First-principles data

PoS2 (P-1) was studied in r2SCAN+D3(BJ), where its calculated band gap equals 1.20 eV. Within HISS, Ti3Ag (Pm-3n) (-2% biaxial strain in the (001) plane) is found to have a calculated band gap of 0.00 eV. Within HSEsol, ScAlN2 (R-3m) is found to have a calculated band gap of 1.50 eV. In experiments on CdO (Fm-3m), the band gap is 0.8 eV (rock-salt, 298 K, indirect). Within HISS, rock-salt CdO is found to have a calculated band gap of 1.87 eV. Ba6SeSTe4 (C2/m) was studied in PBE0, where its calculated band gap equals 3.01 eV. TiIrMgAl (F-43m) was studied in HSE06 hybrid DFT, where its calculated band gap equals 1.62 eV. KNbSe3 (R-3) was studied in HSE03, where its calculated band gap equals 1.49 eV. Within GGA-PBEsol, LaYRu2Co2B4 (C222) is found to have a calculated band gap of 0.00 eV. Cd4SeSPo2 (I-4) was studied in HSE06 hybrid DFT, where its calculated band gap equals 0.67 eV. Ti2CuGe (P4/mmm) (on the lattice of Ti2CuSn) was studied in r2SCAN meta-GGA, where its calculated band gap equals 0.00 eV. Within HSE03+SOC, TaNb3Se2 (P4mm) is found to have a calculated band gap of 0.00 eV. Within TASK, RbAlPH (P6_3mc) ((0001) biaxial strain, ε∥ = +3%, ε⊥ = 0) is found to have a calculated band gap of 3.40 eV. Within HISS, InHCl (I4/mmm) (P = 2 GPa) is found to have a calculated band gap of 3.43 eV. Within DSH, Na2ClI (I-42d) is found to have a calculated band gap of 6.82 eV. MgPt2In (I4/mmm) (+3% (001) biaxial strain) was studied in HSE06 hybrid DFT, where its calculated band gap equals 0.00 eV. AgIn2NiBiSb (C2) (P = 8 GPa) was studied in HSE06 hybrid DFT, where its calculated band gap equals 0.00 eV. As measured, Sc2S3 (Fddd) has a band gap of 2.8 eV. Sc2S3 (Fddd) was studied in HSE06 hybrid DFT, where its calculated band gap equals 1.99 eV. Sc2InAlN4 (R3m) was studied in HSE06 hybrid DFT, where its calculated band gap equals 2.07 eV. InFeCl6 (P-1) was studied in r2SCANh, where its calculated band gap equals 2.27 eV. Within r2SCAN+D3(BJ), LiTeO3F (C2/m) is found to have a calculated band gap of 2.93 eV. Within HSE06 hybrid DFT, WMoRu5Ag (Amm2) is found to have a calculated band gap of 0.00 eV. Ti6Cd2Cu (Fmmm) (under uniaxial strain of +2.25% in the [010] direction) was studied in GGA-PBEsol, where its calculated band gap equals 0.00 eV. Mg2Zn6S5Se3 (P3m1) was studied in r2SCAN+SOC, where its calculated band gap equals 2.12 eV. Within HSE06 hybrid DFT, TiNi6In (P4/mmm) is found to have a calculated band gap of 0.00 eV.